Calculated properties

Q: What does HSE06-D3(BJ)//r2SCAN+rVV10 with a ωB97M-V cluster correction give for the reaction Ga-O-H* + SiH3(NiPr2) → Ga-O-SiH3* + HNiPr2 (next cycle's ligand exchange; following O-H* + GaMe3 → O-GaMe2* + CH4 and then O-GaMe2* + H2O → O-GaMe(OH)* + CH4 and then O-GaMe(OH)* + H2O → O-Ga(OH)2* + CH4; the grafted Ga is bonded to one O and one OH of the surface) on α-cristobalite SiO2(101) with 4.9 single silanols per nm² (1.63 nm² cell) (remark: not checked against measurements; the reference surface relaxed to a lower form; the starting fragment isn't quite the equation's)?
A: The reactant Ead (negative for exothermic adsorption) is -0.92 eV, the E(separated products) − E(separated reactants) is -0.64 eV, the reaction energy from isolated reactants to adsorbed products (before desorption) is -1.06 eV and the ΔE_des (gaseous product) is 0.42 eV.

Task: estimate the r2SCAN+rVV10 result for the ligand transfer F* + Htfac → tfac* + HF (tfac = trifluoroacetylacetonate), which hands tfac to a top Li atom (originally bonded to 5 F) on LiF(100) surface (simulation cell with a 1.18 nm² cross-section parallel to the surface) (remark: not checked against measurements).
Answer: binding energy of the reactant on the surface before reaction (negative if bound) -0.76 eV and reaction energy from the separated reactants to the adsorbed products, before desorption 1.05 eV

Task: estimate the ωB97M-V//r2SCAN+rVV10 result for the ligand transfer F* + Hacac → acac* + HF, which hands acac to a top Ga atom (originally bonded to 3 N and 3 F) on GaN(0001) at θ(F) = 0.75 ML with respect to top-layer Ga (simulation cell with a 1.40 nm² cross-section parallel to the surface) (remark: not checked against measurements; the polar slab has an unscreened field).
Answer: binding energy of the reactant on the surface before reaction (negative if bound) -3.01 eV

Q: What does HSE06-D3(BJ)//r2SCAN+rVV10 give for the etch step CH3Cl(g) → CH3 (on 1 O) + Cl (on 1 Ge) (CH3Cl breaking its C-Cl bond) on bare rutile GeO2(110) (1.07 nm² cell) (remark: not checked against measurements; sensitive to the slab's thickness)?
A: The initial-state adsorption energy Ead (negative for binding) is -0.78 eV and the energy of the product state with respect to the non-interacting reactants is -1.61 eV.

Q: What does HSE06-D3(BJ)//r2SCAN+rVV10 give for the ligand transfer F* + AlCl(CH3)2 → Cl* + AlF(CH3)2, which hands Cl to a top Zr atom (originally bonded to 5 F and 3 O; already with 2 Cl in place of as many F) on fluorinated m-ZrO2(-111) with 18.0 F/nm² (simulation cell with a 1.33 nm² cross-section parallel to the surface) (remark: not checked against measurements; the starting surface has a lower form; the surface is metastable, as it has a lower form)?
A: The binding energy of the reactant on the surface before reaction (negative if bound) is -1.53 eV and the reaction energy from the separated reactants to the adsorbed products, before desorption is -1.06 eV.

Q: What does HSE06-D3(BJ)//r2SCAN+rVV10 give for the ligand transfer F* + SiCl4 → Cl* + SiFCl3, which hands Cl to a top Sc atom (originally bonded to 6 F) on six-coordinated surface site of ScF3(100) (simulation cell with a 1.62 nm² cross-section parallel to the surface) (remark: not checked against measurements)?
A: The binding energy of the reactant on the surface before reaction (negative if bound) is -0.68 eV, the E_rxn, isolated reactants to isolated products is -0.39 eV, the reaction energy from the separated reactants to the adsorbed products, before desorption is -1.06 eV and the E_des(product) is 0.67 eV.

Task: estimate the HSE06-D3(BJ)//r2SCAN+rVV10 result for the reaction N-SiH2(NHtBu)* + H → N-SiH2* + tBuNH2 (ligand's removal by a hydrogen atom; following N-H* + SiH2(NHtBu)2 → N-SiH2(NHtBu)* + tBuNH2; the grafted Si is bonded to one NH of the surface) on β-Si3N4(0001) terminated with 6.0 NH2 and 6.0 NH groups per nm² (calculated in a cell of 1.50 square nanometers) (remark: not checked against measurements; no other adsorption site was searched).
Answer: reactant Ead (negative for exothermic adsorption) 0.00 eV

Task: estimate the RPBE//r2SCAN+rVV10 result for the reaction O-H* + ZrCp(NMe2)3 → O-Zr(C5H5)(NMe2)2* + HNMe2 (first ligand exchange) on hydroxylated monoclinic HfO2(-111), with 2.3 terminal OH and 2.3 bridging OH per nm² (1.31 nm² cell) (remark: not checked against measurements).
Answer: pre-reaction adsorption energy, negative when bound 1.66 eV, energy of reaction between isolated reactants and isolated products 0.07 eV, ΔE_rxn from the separated reactants to the separated products, at the most favourable site found -0.53 eV, reaction energy from separated reactants to adsorbed products, before desorption 0.30 eV and energy required to desorb the gaseous product -0.23 eV

Task: estimate the RPBE//r2SCAN+rVV10 result for the etch step F2(g) → F (on a further Si and its neighbour Si) + F (on the site's own Si), with the surface's Si-Si parted (the first reaction of F2 near the Si-Si chain bond of (*Si)(*SiH)SiF2; once the site has reacted with 1 HF) on Si(110), with one H on each top Si atom (1.25 nm² cell) (remark: not checked against measurements).
Answer: initial-state adsorption energy Ead (negative for binding) 0.06 eV and energy of the product state with respect to the non-interacting reactants -5.13 eV

Q: What does ωB97M-V//r2SCAN+rVV10 give for the reaction O-AlMe(OiPr)* + O3 → O-Al(OiPr)(CH2-OOOH)* (oxidant's insertion; following O-H* + AlMe2(OiPr) → O-AlMe(OiPr)* + CH4; the grafted Al is bonded to one O and one OH of the surface) on hydroxylated α-Al2O3 substrate, (0001) face, bridging OH site density 15.3 nm⁻² (cell cross-section 1.37 nm² parallel to the surface) (remark: not checked against measurements; an electron probably moves on adsorption; its electronic state is in doubt; the surface has already gained unpaired spins)?
A: The pre-reaction adsorption energy, negative when bound is -0.99 eV.

Q: What does RPBE//r2SCAN+rVV10 give for the reaction O-H* + Ta(NMe2)5 → O-Ta(NMe2)4* + HNMe2 (first ligand exchange) on hydroxylated wurtzite ZnO(0001), with 5.6 bridging OH per nm² (1.08 nm² cell) (remark: not checked against measurements; the polar slab has an unscreened field)?
A: The pre-reaction adsorption energy, negative when bound is 1.13 eV, the energy of reaction between isolated reactants and isolated products is 0.62 eV, the ΔE_rxn from the separated reactants to the separated products, at the most favourable site found is -0.62 eV, the reaction energy from separated reactants to adsorbed products, before desorption is 1.17 eV and the energy required to desorb the gaseous product is -0.56 eV.

Q: What does HSE06-D3(BJ)//r2SCAN+rVV10 give for the etch step SOCl2(g) → Cl (on 3 Y) + SOCl (on 1 O and 1 Y) (SOCl2 breaking its S-Cl bond) on pristine (111) facet of bixbyite-phase Y2O3 (computational cell spanning 1.94 nm² in the surface plane) (remark: not checked against measurements)?
A: The initial-state adsorption energy Ead (negative for binding) is -1.16 eV and the energy of the product state with respect to the non-interacting reactants is -4.30 eV.

Task: estimate the rev-vdW-DF2//r2SCAN+rVV10 result for the etch step (*Ge)2(*GeH)Si(OH) + HF(g) → (*Ge)(*GeH)SiF(OH) + *GeH (HF breaking the Si-Ge back bond) on Si0.5Ge0.5(100), with OH on each dimer's Si and H on its Ge, on alternate sides of the row (at the Si that starts bonded to O at 1.66, Ge at 2.38, Ge at 2.39 and Ge at 2.46 Å, whose 2.38 Å bond breaks, 1.22 nm² cell) (remark: not checked against measurements; one random arrangement of the alloy).
Answer: initial-state adsorption energy Ead (negative for binding) -0.66 eV, energy of the product state with respect to the non-interacting reactants -0.57 eV and reaction energy from separated reactants to product at the most favorable site found -0.77 eV

Task: estimate the rev-vdW-DF2//r2SCAN+rVV10 result for the reaction H2O(g) → OH* + H* (dissociative adsorption; OH goes to the In atom and H to the P atom) at two bonded surface atoms (bare In and bare P) on clean InP(111)A-2×2 (1.80 nm² cell) (remark: not checked against measurements).
Answer: pre-reaction adsorption energy, negative when bound -0.42 eV and overall reaction energy, from the separated reactants to the product -0.16 eV

Q: What does rev-vdW-DF2//r2SCAN+rVV10 give for the reaction HfCl4 → HfCl3* + Cl* (dissociative adsorption) on bare Ta(110) (1.23 nm² cell) (remark: not checked against measurements)?
A: The pre-reaction adsorption energy, negative when bound is -2.66 eV and the overall reaction energy, from the separated reactants to the product is -2.94 eV.

Q: What does RPBE//r2SCAN+rVV10 give for the etch step CF4(g) → CF3 (near the surface, with no covalent bond to it) + F (on 1 Cu), with the surface's Cu-Cu and Cu-Cu formed (CF4 breaking its C-F bond) on bare Cu2O(111) (1.24 nm² cell) (remark: not checked against measurements; the surface is metastable, as it has a lower form)?
A: The initial-state adsorption energy Ead (negative for binding) is 0.26 eV and the energy of the product state with respect to the non-interacting reactants is 1.81 eV.

Task: estimate the RPBE//r2SCAN+rVV10 result for the etch step *AsH + HBr(g) → Br (on 1 In) + *AsH-H (HBr splitting its H-Br bond; once the site has reacted with 1 HBr) on clean In0.5Ga0.5As(110) surface (computational cell spanning 1.46 nm² in the surface plane) (remark: not checked against measurements; the alloy is an ordered stand-in).
Answer: initial-state adsorption energy Ead (negative for binding) -0.14 eV and energy of the product state with respect to the non-interacting reactants 0.07 eV

Task: estimate the HSE06-D3(BJ)//r2SCAN+rVV10 result for the ligand transfer F* + Si(CH3)4 → CH3* + SiF(CH3)3, which hands CH3 to a top Sn atom (originally bonded to 5 O and 1 F) on fluorinated (110) surface of rutile SnO2 bearing 9.3 F atoms per nm² (simulation cell with a 1.29 nm² cross-section parallel to the surface) (remark: not checked against measurements; sensitive to the slab's thickness).
Answer: binding energy of the reactant on the surface before reaction (negative if bound) -0.49 eV, reaction energy from the separated reactants to the adsorbed products, before desorption -0.82 eV and energy change of reaction at infinite separation of reactants and products, using the lowest-energy form of the surface found -1.21 eV

Task: estimate the rev-vdW-DF2//r2SCAN+rVV10 result for the ligand transfer F* + HCOOH → HCOO* + HF, which hands HCOO to a top Zr atom (originally bonded to 6 F) on β-ZrF4(100) surface (simulation cell with a 1.54 nm² cross-section parallel to the surface) (remark: not checked against measurements).
Answer: binding energy of the reactant on the surface before reaction (negative if bound) -1.32 eV, reaction energy from the separated reactants to the adsorbed products, before desorption -0.13 eV and energy change of reaction at infinite separation of reactants and products, using the lowest-energy form of the surface found -0.33 eV

Task: estimate the HSE06-D3(BJ)//r2SCAN+rVV10 result for the etch step Br2(g) → Br (on a further H) + Br (on the site's own Ge and its neighbour Ge), with the surface's Ge-Ge (the named bond) and Ge-H parted, which frees HBr (the first reaction of Br2 near the Ge-Ge dimer bond of (*Ge)2(*GeH)GeBr) on Ge(100)-(2×1), with one H on each dimer atom (1.28 nm² cell) (remark: not checked against measurements).
Answer: initial-state adsorption energy Ead (negative for binding) -0.46 eV and energy of the product state with respect to the non-interacting reactants -1.24 eV

Q: What does r2SCAN+rVV10 give for the reaction H2O → OH* + H* (dissociative adsorption) on bare Au(111) (1.16 nm² cell) (remark: not checked against measurements)?
A: The pre-reaction adsorption energy, negative when bound is -0.33 eV, the overall reaction energy, from the separated reactants to the product is 1.25 eV and the reaction energy at the most stable site found, from separated reactants to product is 0.98 eV.

Q: What does RPBE//r2SCAN+rVV10 give for the etch step SF4(g) → F (on 1 W) + SF3 (on 1 O) (SF4 breaking its S-F bond) on uncovered monoclinic WO3 (001) (simulation cell with a 1.08 nm² cross-section parallel to the surface) (remark: not checked against measurements)?
A: The binding energy of the reactant on the surface before reaction (negative if bound) is 0.16 eV and the reaction energy ΔEr from the isolated reactants to the product is 0.78 eV.

Task: estimate the rev-vdW-DF2//r2SCAN+rVV10 result for the reaction SiH3Cl(g) → SiH3* + Cl* (dissociative adsorption) at two neighbouring atoms of a step's edge (bare C and bare C) on 4H-polytype SiC, (0001) surface with bilayer steps, remaining dangling bonds terminated by H (cell cross-section 2.62 nm² parallel to the surface) (remark: not checked against measurements).
Answer: pre-reaction adsorption energy, negative when bound -0.26 eV and overall reaction energy, from the separated reactants to the product -2.03 eV

Task: estimate the rev-vdW-DF2//r2SCAN+rVV10 result for the etch step *TiCl2 + HCl(g) → *TiCl2-Cl + H (on 1 O) (HCl splitting its H-Cl bond; once the site has reacted with 2 HCl) on clean anatase TiO2(001) (simulation cell with a 1.28 nm² cross-section parallel to the surface) (remark: not checked against measurements; the reference surface relaxed to a lower form; the surface is metastable, as it has a lower form).
Answer: binding energy of the reactant on the surface before reaction (negative if bound) -0.23 eV and reaction energy ΔEr from the isolated reactants to the product -0.63 eV

Task: estimate the r2SCAN+rVV10 result for the reaction SiH2Cl2(g) + H* → SiH2Cl* + HCl(g) (exchange with a surface group; the molecule's Si atom gives one of its own H atoms to the leaving group, and takes the surface's) at a surface Sn atom next to Ge on Ge(001) surface with a 2×1 surface unit cell and H termination (cell cross-section 2.56 nm² parallel to the surface) (remark: not checked against measurements).
Answer: pre-reaction adsorption energy, negative when bound -0.27 eV, energy of reaction between isolated reactants and isolated products 0.51 eV, reaction energy from separated reactants to adsorbed products, before desorption 0.24 eV and energy required to desorb the gaseous product 0.28 eV

Q: What does rev-vdW-DF2//r2SCAN+rVV10 give for the reaction O-H* + Si2Cl6 → O-Si(SiCl3)Cl2* + HCl (first ligand exchange; SiCl3 = trichlorosilyl) on OH- and H-covered AlN(10-10), each outermost Al bearing one OH and each outermost N one H (cell cross-section 0.93 nm² parallel to the surface) (remark: not checked against measurements)?
A: The pre-reaction adsorption energy, negative when bound is -0.52 eV, the energy of reaction between isolated reactants and isolated products is -0.70 eV, the ΔE_rxn from the separated reactants to the separated products, at the most favourable site found is -0.82 eV, the reaction energy from separated reactants to adsorbed products, before desorption is -0.81 eV and the energy required to desorb the gaseous product is 0.11 eV.

Q: What does rev-vdW-DF2//r2SCAN+rVV10 give for the reaction TaCl5 → TaCl4* + Cl* (dissociative adsorption) on bare Rh(111) (0.99 nm² cell) (remark: not checked against measurements; its electronic state is in doubt; r2SCAN+rVV10's magnetism here may be an artefact)?
A: The pre-reaction adsorption energy, negative when bound is -2.91 eV, the overall reaction energy, from the separated reactants to the product is -3.27 eV and the reaction energy at the most stable site found, from separated reactants to product is -3.35 eV.

Task: estimate the r2SCAN+rVV10 result for the etch step XeF2(g) → F (on 1 Pt) + XeF (on 1 Pt) (XeF2 breaking its Xe-F bond) on bare Pt(111) (1.07 nm² cell) (remark: not checked against measurements; its electronic state is in doubt).
Answer: binding energy of the reactant on the surface before reaction (negative if bound) -0.50 eV and reaction energy ΔEr from the isolated reactants to the product -1.45 eV

Q: What does HSE06-D3(BJ)//r2SCAN+rVV10 give for the etch step *MgCl + HCl(g) → *MgCl-Cl + H (on 1 O) (HCl splitting its H-Cl bond; once the site has reacted with 1 HCl) on clean MgO(100) surface (computational cell spanning 1.41 nm² in the surface plane) (remark: not checked against measurements)?
A: The initial-state adsorption energy Ead (negative for binding) is -0.78 eV.

Task: estimate the r2SCAN+rVV10 result for the reaction Ga(CH3)3(g) + H* → Ga(CH3)2* + CH4(g) (exchange with a surface group; the molecule's C atom bonds to the surface group's H atom, and the rest of the molecule stays on the surface) at a surface N adatom on H-passivated InN(0001) (2×2) surface with N adatoms (cell cross-section 1.30 nm² parallel to the surface) (remark: not checked against measurements).
Answer: pre-reaction adsorption energy, negative when bound -0.85 eV, energy of reaction between isolated reactants and isolated products -0.91 eV, reaction energy from separated reactants to adsorbed products, before desorption -1.17 eV and energy required to desorb the gaseous product 0.26 eV

Q: What does rev-vdW-DF2//r2SCAN+rVV10 give for the ligand transfer F* + AlCl(CH3)2 → CH3* + AlFCl(CH3), which hands CH3 to a top La atom (originally bonded to 9 F; already with 2 CH3 in place of as many F) on LaF3(0001) surface (simulation cell with a 1.33 nm² cross-section parallel to the surface) (remark: not checked against measurements)?
A: The binding energy of the reactant on the surface before reaction (negative if bound) is -1.57 eV and the reaction energy from the separated reactants to the adsorbed products, before desorption is -0.73 eV.

Q: What does rev-vdW-DF2//r2SCAN+rVV10 give for the etch step CHF3(g) → CHF2 (on 1 Ag) + F (on 3 Ag) (CHF3 breaking its C-F bond) on bare Ag(111) surface (simulation cell with a 1.15 nm² cross-section parallel to the surface) (remark: not checked against measurements)?
A: The binding energy of the reactant on the surface before reaction (negative if bound) is -0.13 eV and the reaction energy ΔEr from the isolated reactants to the product is 0.99 eV.